Computed values

the Mo5Ta4 (110) surface (I4/mmm, No. 139) (13.6-Å-thick slab) was studied in HSE06, where its electronic DOS in a window of about ±0.2 eV centered on the Fermi energy equals 0.655 states/eV per atom.

Within TM, the Hf2N6Sc3Zr (010) surface (C2/m, No. 12) (14.3-Å-thick slab) is found to have an electronic DOS in a window of about ±0.2 eV centered on the Fermi energy of 0.375 states/eV per atom.

A film with its surfaces parallel to the (110) planes of AlCr (film thickness ~11 Å) was studied in r2SCAN (remark: doubtful), where its electronic DOS in a window of about ±0.2 eV centered on the Fermi energy equals 0.574 states/eV per atom, its electron spin polarization in an energy window around E_F equals 9.15 % and its maximum local spin moment equals 3.364 μB.

the L21 AlNi2Ta (110) surface (6.3-Å-thick slab) was studied in r2SCAN+rVV10, where its electronic DOS in a window of about ±0.2 eV centered on the Fermi energy equals 0.856 states/eV per atom.